Computed values

We ran r2SCAN on ScZr2Al6 (P6/mmm) and found that its formation energy is -0.51 eV atom⁻¹. We ran r2SCAN on Ca2ZnO3 (Immm) and found that its formation energy is -2.54 eV atom⁻¹. When MgBi2Te4 (R-3m) is calculated with optB86b-vdW, the formation energy is -0.41 eV atom⁻¹. We ran SevenNet-0 (machine-learned potential) on ordered Al1.75In0.25O3 (Pm) and found that its formation energy is -2.65 eV atom⁻¹. We ran r2SCAN on YCsO2 (P6_3/mmc) and found that its formation energy is -2.68 eV atom⁻¹. When ZnCuAl (Ama2) is calculated with r2SCAN+SOC, the formation energy is -0.10 eV atom⁻¹. We ran r2SCAN on SrCa3N4H2 (P1) and found that its formation energy is -0.70 eV atom⁻¹. When LaPdSi (P-6m2) is calculated with vdW-DF-cx (remark: doubtful: it relaxed to a cell whose proportions differ from the given one's by over 8%), the formation energy is -0.89 eV atom⁻¹. We ran RPA@r2SCAN on TiTaC (R3m) and found that its formation energy is -0.62 eV atom⁻¹. When Ta3InC (Cmcm) is calculated with optB88-vdW (remark: doubtful: it includes the strain energy of another functional's geometry), the formation energy is -0.23 eV atom⁻¹. When Pb2HgS2Se (P-3m1) is calculated with PET-OMAD-S (machine-learned potential), the formation energy is -0.37 eV atom⁻¹. We ran HSE06 on Cs2Zn2AsP (C2/m) and found that its formation energy is -0.49 eV atom⁻¹. When AgMnInSe3 (P1) is calculated with PET-OMat-S (machine-learned potential), the formation energy is -0.42 eV atom⁻¹. When Cs2P2SO5 (Imm2) is calculated with r2SCAN+D3(BJ) (remark: doubtful: it includes the strain energy of another functional's geometry), the formation energy is -2.02 eV atom⁻¹. We ran r2SCAN on Sr3Sc2Cu2O5Se2 (I4/mmm) and found that its formation energy is -2.64 eV atom⁻¹. When Ta2W5 (I4/mmm) is calculated with r2SCAN, the formation energy is -0.06 eV atom⁻¹. We ran optB86b-vdW on MgCdNb2S7 (C2) (remark: doubtful: it includes the strain energy of another functional's geometry) and found that its formation energy is -0.84 eV atom⁻¹. When WNi3 (Pm-3m) is calculated with r2SCAN, the formation energy is 0.16 eV atom⁻¹. When Ba3Lu4O9 (R32) is calculated with mBEEF (remark: doubtful: it includes the strain energy of another functional's geometry), the formation energy is -3.47 eV atom⁻¹. We ran LDA on As2Te5 (Fdd2) and found that its formation energy is 0.19 eV atom⁻¹. We ran MS1 on HfRuCoP2 (I-4m2) and found that its formation energy is -0.73 eV atom⁻¹. We ran PBEsol on titanium diarsenide (TiAs2) (P6_422) and found that its formation energy is -0.57 eV atom⁻¹. When Fr2NaScBr2Cl4 (I4/mmm) is calculated with PBEsol, the formation energy is -2.04 eV atom⁻¹. We ran LDA on GaAlO3 (Cm) (remark: doubtful: it includes the strain energy of another functional's geometry) and found that its formation energy is -2.73 eV atom⁻¹. We ran SevenNet-0 (machine-learned potential) on Si7C (Pmm2) and found that its formation energy is 0.16 eV atom⁻¹. When LaMg2Zn2 (C2/m) is calculated with HSE06 (remark: doubtful: it relaxed to a cell whose proportions differ from the given one's by over 8%), the formation energy is -0.20 eV atom⁻¹. When V2CrFe (Fm-3m) is calculated with SevenNet-0 (machine-learned potential), the formation energy is -0.23 eV atom⁻¹. When Na2CdGeTe2Se2 (C2) is calculated with BLYP+D3(BJ) (remark: doubtful: it relaxed to a cell whose proportions differ from the given one's by over 8%), the formation energy is -0.64 eV atom⁻¹. We ran PET-OMAD-S (machine-learned potential) on Mg3Pd6AgAu2 (C2/m) and found that its formation energy is -0.51 eV atom⁻¹. When ZnCd5O6 (P31m) is calculated with SevenNet-0+D3(BJ) (machine-learned potential), the formation energy is -1.11 eV atom⁻¹. When MgZn3S3Se (Cm) is calculated with BEEF-vdW, the formation energy is -0.99 eV atom⁻¹. We ran r2SCAN on A15 W3Si (Pm-3n) and found that its formation energy is -0.06 eV atom⁻¹.